Simulation summary

Formula, Space group, Case, Method, Result
tetragonal Al4NiPtRu2, P4mm, -, MACE-MPA-0 (machine-learned potential), lowest q = 0 optical phonon frequency ν_opt (minus sign if imaginary) 73.10 cm⁻¹
hexagonal Hf2CAs, P63/mmc, -, SevenNet-0 (machine-learned potential), lowest q = 0 optical phonon frequency ν_opt (minus sign if imaginary) 54.80 cm⁻¹
monoclinic Pb2Fe2Ca2C, C2/m, -, PET-OMat-S (machine-learned potential), lowest q = 0 optical phonon frequency ν_opt (minus sign if imaginary) 59.96 cm⁻¹
orthorhombic HgNb3Ta2, Cmmm, -, PBEsol, lowest q = 0 optical phonon frequency ν_opt (minus sign if imaginary) 75.91 cm⁻¹
rhombohedral InF3, R-3c, on the lattice of IrF3, PBEsol, lowest q = 0 optical phonon frequency ν_opt (minus sign if imaginary) 89.80 cm⁻¹; average ε∞ 2.575; long-wavelength index of refraction (isotropic average) 1.605; extraordinary minus ordinary refractive index -0.005
monoclinic NbMg5O6, C2/m, -, PET-OMat-S (machine-learned potential), lowest q = 0 optical phonon frequency ν_opt (minus sign if imaginary) 194.8 cm⁻¹
Rh8Au, I4/mmm, -, SevenNet-l3i5 (machine-learned potential), lowest q = 0 optical phonon frequency ν_opt (minus sign if imaginary) 87.73 cm⁻¹
PbHgSnS3, P3m1, -, PET-OMAD-S (machine-learned potential), lowest q = 0 optical phonon frequency ν_opt (minus sign if imaginary) 48.40 cm⁻¹
trigonal Ni12Hf2Si7, P-3, -, MACE-MPA-0 (machine-learned potential), lowest q = 0 optical phonon frequency ν_opt (minus sign if imaginary) -93.59 cm⁻¹
tetragonal PbSr3S4, P4/mmm, -, r2SCAN, lowest q = 0 optical phonon frequency ν_opt (minus sign if imaginary) 20.92 cm⁻¹
trigonal Al4GaBP6, P3m1, -, PET-OMAD-S (machine-learned potential), lowest q = 0 optical phonon frequency ν_opt (minus sign if imaginary) 56.09 cm⁻¹
trigonal Zn3Hg3Se5Te, P3m1, -, SevenNet-0 (machine-learned potential), lowest q = 0 optical phonon frequency ν_opt (minus sign if imaginary) 16.85 cm⁻¹
tetragonal Lu5Se4O, I4/mmm, -, SevenNet-l3i5 (machine-learned potential), lowest q = 0 optical phonon frequency ν_opt (minus sign if imaginary) -216.4 cm⁻¹
trigonal NiRh5, P-3m1, -, SevenNet-l3i5 (machine-learned potential), lowest q = 0 optical phonon frequency ν_opt (minus sign if imaginary) 57.31 cm⁻¹
monoclinic C5H4N2O2, P21/m, at 1 GPa, rVV10, lowest q = 0 optical phonon frequency ν_opt (minus sign if imaginary) 49.43 cm⁻¹
cubic Co6Ti2B, Fm-3m, -, MACE-MPA-0 (machine-learned potential), lowest q = 0 optical phonon frequency ν_opt (minus sign if imaginary) 108.1 cm⁻¹